VCrMg₃₀O₃₂ [No. 123] by r²SCAN+U shifted to the HSE06 gap => RI (long-wavelength limit) 1.70, optical permittivity ε_opt 2.89, refractive index at 589 nm 1.71, optical birefringence (λ → ∞) 0.001, birefringence (λ = 589 nm) 0.001, Abbe value 66
NiAgF₃ [No. 148] by r²SCAN+U shifted to the HSE06 gap => RI (long-wavelength limit) 1.63, optical permittivity ε_opt 2.65, refractive index at 589 nm 1.65, optical birefringence (λ → ∞) 0.005, birefringence (λ = 589 nm) 0.004, Abbe value 43
HfNpSr₂O₆ [No. 12] by r²SCAN shifted to the HSE06 gap => RI (long-wavelength limit) 1.94, optical permittivity ε_opt 3.77, refractive index at 589 nm 1.97, optical birefringence (λ → ∞) 0.020, birefringence (λ = 589 nm) 0.020, Abbe value 41
Hg₂Sb₂O₇ (mercury pyroantimonate) [No. 227] by r²SCAN shifted to the HSE06 gap => RI (long-wavelength limit) 2.13, optical permittivity ε_opt 4.53, refractive index at 589 nm 2.23, photon energy at which the direct absorption coefficient reaches 1 μm⁻¹ 2.69 eV, calculated excess of the optical onset over the energy gap 1.21 eV, photon energy at which the direct absorption coefficient reaches 10 μm⁻¹ 3.54 eV
Cr₄InNiSe₈ [No. 216] by r²SCAN shifted to the HSE06 gap => RI (long-wavelength limit) 3.41, optical permittivity ε_opt 11.6, refractive index at 589 nm 3.25, photon energy at which the direct absorption coefficient reaches 1 μm⁻¹ 1.04 eV, calculated excess of the optical onset over the energy gap 0.02 eV, photon energy at which the direct absorption coefficient reaches 10 μm⁻¹ 1.38 eV
SrSe [P63/mmc] by r²SCAN+rVV10 shifted to the HSE06 gap => RI (long-wavelength limit) 2.16, optical permittivity ε_opt 4.67, refractive index at 589 nm 2.26, optical birefringence (λ → ∞) 0.037, birefringence (λ = 589 nm) 0.037, Abbe value 16; vs observed: SrSe (Fm-3m): refractive index = 2.22 (at 589 nm); SrSe (rock salt (B1), Fm-3m): electronic permittivity = 4.33
MnNa₂RbS₄ [No. 121] by r²SCAN+rVV10 shifted to the HSE06 gap => RI (long-wavelength limit) 2.28, optical permittivity ε_opt 5.21, refractive index at 589 nm 2.89, optical birefringence (λ → ∞) 0.039, birefringence (λ = 589 nm) 0.008, photon energy at which the direct absorption coefficient reaches 1 μm⁻¹ 2.01 eV
LaKTeS [No. 160] by r²SCAN+rVV10 shifted to the HSE06 gap => RI (long-wavelength limit) 2.33, optical permittivity ε_opt 5.43, refractive index at 589 nm 2.54, optical birefringence (λ → ∞) 0.131, birefringence (λ = 589 nm) 0.215, photon energy at which the direct absorption coefficient reaches 1 μm⁻¹ 2.89 eV